Calculated properties

crystal & space group & system & functional & remark & result \\
\hline
amorphous In-Zn oxide (In:Zn = 1:3) & - & Zn atom (bonded to 4 O; 2.50 Å from the defect) at an O vacancy with one H 3.5 Å away (charge -1; as H on metal; the missing O was bonded to 1 In and 3 Zn; the metals nearest to the vacant site are Zn at 1.5 Å, Zn at 2.0 Å, Zn at 2.1 Å, In at 2.1 Å and In at 3.5 Å) & HSE06 on r2SCAN geometries & such values missed their lab check; a learned potential made the glass; it may ionize in a larger cell; metals trap two of the electrons, and in HSE06 such forms are almost never as stable as charge +1; the sign means little, as η is near 1 & nuclear quadrupole coupling constant C_Q of ⁶⁷Zn 20.0 MHz \\
HfSiO4 on Si(001) & - & Hf atom (bonded to 5 O at 1.93 to 2.77 Å and 1 Si at 2.79 Å; 1.6 Å from the defect's centre; 1.7 Å into the amorphous HfSiO4 from the interface) at an O vacancy (charge 0; 0.4 Å into the amorphous HfSiO4 from the interface) in a stack & PBEsol ΔSCF on HSE06 geometries & atoms' shifts narrowly missed their lab check; one small model of the interface; the frozen core made Hf's shifts 21% too large in test molecules & Hf 4f binding energy shift relative to the average inside the defect-free amorphous HfSiO$_{4}$ -0.75 eV; Hf 4f core-level shift in the initial-state approximation, relative to the average for atoms inside the amorphous HfSiO$_{4}$ in the absence of the defect -0.06 eV; core-hole relaxation contribution to the Hf 4f chemical shift vs. the defect-free a-HfSiO$_{4}$ interior average -0.69 eV \\
amorphous In-Zn oxide (In:Zn = 1:2) & - & O atom (bonded to 3 Zn; 1.67 Å from the defect) at interstitial H (charge -1; as a hydroxyl; nearest metals Zn at 2.2 Å, Zn at 2.5 Å, Zn at 2.6 Å, In at 2.8 Å and In at 2.9 Å) & LAK on r2SCAN geometries & such values missed their lab check; a learned potential made the glass; it may ionize in a larger cell; metals trap two of the electrons, and in HSE06 such forms are almost never as stable as charge +1 & oxygen-17 quadrupolar coupling C_Q 4.12 MHz \\
single Al adatom at an Ta-substituted B-type step of Al(111), with every second edge atom replaced by Ta & - & - & transition-state theory on PBEsol with r2SCAN+rVV10's prefactor & the same calculation in r2SCAN+rVV10 missed its lab check on barriers; the added element's arrangement is assumed; only a scale, as the barrier is under 3 kT & adatom jump rate per path on the terrace at 25 °C 2.3e+12 s⁻¹; adatom jump rate per path on the terrace at 100 °C 2.3e+12 s⁻¹; adatom jump rate per path on the terrace at 250 °C 2.4e+12 s⁻¹; adatom jump rate per path on the terrace at 400 °C 2.5e+12 s⁻¹ \\
atomic N adsorbed on diamond(111), with one H on each top C atom & - & at an adsorbate coverage of 1.14 per square nanometre & HSE06-D3//r2SCAN+rVV10 & not checked against measurements; at best metastable, as a reacted form is lower in r2SCAN+rVV10 & E$_{slab}$+ads − E$_{slab}$ − E$_{ads}$,free -0.08 eV; adsorption energy relative to ½ N$_{2}$ 4.83 eV \\
wurtzite AlN & P63mc & interstitial C, charge +1, Cs symmetry, atom: the defect's C, with 1 N and 2 Al as neighbours & r²SCAN & - & highest single-atom vibrational wavenumber with all other atoms frozen 1297 cm-1; ν̃_E (intermediate-stiffness axis, all other atoms fixed) 677 cm-1; lowest principal Einstein frequency of the atom with the rest of the lattice held fixed 407 cm-1 \\
aqueous-phase scission of the silicon–nitrogen bond in Si(OH)$_{3}$-N(CH$_{3}$)SiH$_{3}$ (a molecular model for SiCN) by the OH⁻ ion & - & 3 extra explicit H2O, [etchant] = 1 M, associative pathway & r2SCAN-D4/SMD//B3LYP-D4 & this method missed its lab check; the change with temperature is unreliable; ωB97M-V's Si-N barriers are far below those from measured etch rates & log10 of the pseudo-first-order Eyring rate constant per bond in s⁻¹ at 80 °C and 1 mol/L etchant 3.4 \\
MoN & Pnma & Re migration by the interstitial mechanism, axes b < c < a & optB86b-vdW on r2SCAN geometries & not checked against measurements; the perfect host can distort, which makes this less sure & E$_{m}$ along [010] 3.63 eV; upper bound on the migration barrier for three-dimensional diffusion 3.63 eV; transition-state solution energy of Re, highest saddle, vs. elemental bulk Re 11.59 eV \\
gaseous SbHMe2 & - & name: hydridodimethylantimony & binary-encounter-Bethe (BEB) theory on G0W0 levels//ωB97X-D3(BJ) & not checked against measurements & rate coefficient for ionization by electron impact (Maxwell–Boltzmann distribution, k_BT_e = 2 eV) 5.2e-16 m³/s; rate coefficient for ionization by electron impact (Maxwell–Boltzmann distribution, k_BT_e = 3 eV) 3.7e-15 m³/s; rate coefficient for ionization by electron impact (Maxwell–Boltzmann distribution, k_BT_e = 5 eV) 2.1e-14 m³/s; rate coefficient for ionization by electron impact (Maxwell–Boltzmann distribution, k_BT_e = 10 eV) 9.7e-14 m³/s \\
YF$_{3}$(010) slab & - & ligand transfer F* + HCl → Cl* + HF, which hands Cl to a top Y atom (originally bonded to 8 F), in-plane supercell area: 1.66 nm2 & HSE06-D3(BJ)//r2SCAN+rVV10 & not checked against measurements & energy of the deepest well located, relative to the separated reactants -0.81 eV; ΔE$_{r}$ from the lowest-energy bound state found to the separated products 0.82 eV \\
(0001) surface of β-Si$_{3}$N$_{4}$ bearing 6.0 NH$_{2}$ and 6.0 NH per square nanometer & - & band of the C-O stretch of CO bonded to Ru (the lower in wavenumber of 2 such; one mode per cell) at the reacting site after the step Ru(dmbd)(CO)3 → Ru(dmbd)(CO)2* + CO (dmbd = 2,3-dimethylbutadiene), slab model with a cell area of 1.5 nm² & r2SCAN+rVV10 & the product may have lower forms & bond length averaged over the stretching bonds 1.162 angstrom; Cartesian interatomic force constant along the bond 91.5 eV/Å² \\
initially unpassivated 4H-SiC(11$\bar{2}$0) with 29.8 nm⁻² adsorbed H & - & removal of one surface atom as SiH4(g), in-plane supercell area: 1.07 nm2 & RPBE//r2SCAN+rVV10 & not checked against measurements; a rebuilt layer, which a real surface needn't reach; an upper bound & removal energy at the easiest site found, with any ligands taken from the surface 1.77 eV \\
transition state of the gas-phase protolysis Sc(Me-amd)Cp2 + HCOOH → Sc(Me-amd)(HCOO)Cp + CpH & - & singlet path; Me-amd: N,N'-dimethylacetamidinate & ωB97X-D3(BJ) & - & abs(ν$_{imag}$) 1368 cm-1; Hirshfeld partial charge summed over the first reactant's atoms 0.05 e \\
cadmium(II) telluride (CdTe) & - & phosphorus atom occupying a cadmium lattice site, chemical potentials referenced to the elemental phases & r2SCAN+rVV10 with HSE06 band edges & not checked against measurements & E$_{form}$ (E$_{F}$ at midgap) 2.91 eV; favoured charge state with the Fermi energy at the middle of the band gap 1 e \\
product complex of the gas-phase ligand exchange Pt(acac)2 + AlI3 → Pt(acac)I + Al(acac)I2 & - & singlet; acac: acetylacetonate & ωB97M-V//ωB97X-D3(BJ) & not checked against measurements & H$_{rel}$ (298 K, separated reactants as zero) -219.1 kJ/mol \\
trigonal Ni$_{2}$Al$_{3}$ & P$\bar{3}$m1, #164 & argon trapped by the nickel vacancy, Ar coordination: 6 Al + 1 Ni, off-lattice host Al & r²SCAN & not checked against measurements & binding energy of interstitial argon to the vacancy excluding ZPE (positive for attraction) 1.47 eV; ZPE-corrected binding energy of interstitial argon to the vacancy (positive for attraction) 1.48 eV \\
monoclinic hafnium dioxide & - & complex of an indium atom occupying a hafnium lattice site and an yttrium atom occupying a hafnium lattice site, charge -1, spin 1/2, about C1 symmetry, nucleus: O with 4 Hf at 2.14 to 2.26 Å, 2.69 Å from the atom with the most spin & DD-PBE0 on HSE06 geometries & this charge is never the stable one & isotropic hyperfine interaction with the oxygen-17 nucleus -4.23 MHz; ¹⁷O anisotropic HFCC A$_{aniso}$ (A∥ = A$_{iso}$ + 2A_aniso) -4.91 MHz; quadrupolar coupling constant χ of oxygen-17 0.69 MHz; spin density integrated over the atom's Voronoi cell 0.025 electrons \\
elemental silicon (Si) & - & complex of a substitutional gallium impurity and a substitutional tin impurity, energetically preferred configuration in each charge state & r²SCAN & one charge would lose its carrier to a band & (+/0) CTL above the VBM -0.19 eV; pressure coefficient of ε(+1/0) − E$_{V}$ -2 meV/GPa; ∂(E$_{CBM}$ − ε(+1/0))/∂P -15 meV/GPa \\
H_i in a-In-Ga-O (In:Ga = 2:1) & - & 180-atom supercell, sample 3 & HSE06 & a learned potential made the glass; the activation energy is too high, to judge by measurements & activation energy for long-range migration out of the deepest trap site, charge +1 1.36 eV \\
the gas-phase dissociation WOCl4(py) → WOCl4 + pyridine & - & py: pyridine & B2GP-PLYP-D3(BJ)//ωB97X-D3(BJ) & not checked against measurements & energy required to break the bond at T = 0 K 1.18 eV \\
H-decorated O vacancy near the interface of amorphous HfO$_{2}$ on amorphous Al$_{2}$O$_{3}$ & - & within non-crystalline Al$_{2}$O$_{3}$, 1.9 Å from interface no. 1 & HISS & one site in one model; a lower structure may be missing; the passivant doesn't stay bonded at the defect; not checked against measurements & DFT reaction energy of passivation against H$_{2}$ molecules, E$_{F}$ at mid-gap in amorphous HfO$_{2}$ (negative values exothermic) -0.63 eV \\
bare (110) face of GaAs & - & O atom (bonded to H and O, and to Ga of the surface) of intact adsorbed H2O2, surface concentration Γ = 0.74 nm⁻² & r2SCAN+rVV10 & at best metastable, as a reacted form is lower & interatomic distance between bonded O and H atoms 0.99 angstrom; r(O-O) 1.45 angstrom; r(O_ads–Ga_surf) 2.13 angstrom; height above the topmost non-hydrogen atom of the adsorbate-free surface 1.1 angstrom \\
the reaction MoCp(CO)2(NO)* → MoCp(CO)2* + NO* on Mo(111) & - & - & harmonic transition-state theory on rev-vdW-DF2 & this method missed its lab check on barriers; an adsorbate's ring lies on the surface, and has nearly left its metal; it probably has a faster way to split & log₁₀ of the forward rate constant k$_{f}$ (s⁻¹) at 200 °C 12.1; log₁₀ of the forward rate constant k$_{f}$ (s⁻¹) at 300 °C 12.2; log₁₀ of the forward rate constant k$_{f}$ (s⁻¹) at 400 °C 12.3 \\
gaseous InH & - & name: indium monohydride & binary-encounter-Bethe (BEB) theory on Hartree-Fock orbitals with an ωB97M-V threshold & this method missed its lab check & maximum total electron-impact ionization cross section 5.26 Å² \\